DFT results

Bi4Te3Se3 (R3m), temperature: 600, bands: hse06
functional: Boltzmann transport at a constant relaxation time (r²SCAN's bands fitted to HSE06's, with spin-orbit coupling)
intrinsic (undoped) thermoelectric power at 600 K: -36 μV K⁻¹

alpha-As2Te3 (C2/m), temperature: 600, bands: hse06
functional: Boltzmann transport at a constant relaxation time (r²SCAN's bands fitted to HSE06's, with spin-orbit coupling)
intrinsic (undoped) thermoelectric power at 600 K: -195 μV K⁻¹

Pb2TeS (R-3m), temperature: 600, bands: hse06
functional: Boltzmann transport at a constant relaxation time (r²SCAN's bands fitted to HSE06's, with spin-orbit coupling)
intrinsic (undoped) thermoelectric power at 600 K: -49 μV K⁻¹

hexagonal HgAs2 (No. 194)
functional: Boltzmann transport at a constant relaxation time (r²SCAN's bands fitted to HSE06's, with spin-orbit coupling)
intrinsic (undoped) thermoelectric power at 600 K: -56 μV K⁻¹
m*_cond (n-type, n = 10²¹ cm⁻³, T = 600 K): 0.25 m_e
S (n-type, 10²¹ cm⁻³, 600 K, constant τ): -60 μV K⁻¹
conductivity effective mass m*c at 600 K for a hole concentration of 10²¹ cm⁻³: 0.38 m_e
Seebeck coefficient at 600 K and a hole concentration of 10²¹ cm⁻³ in the constant relaxation time approximation: 21.1 μV K⁻¹
Fermi surface complexity factor at an electron concentration of 10²¹ cm⁻³ and 600 K: 9.2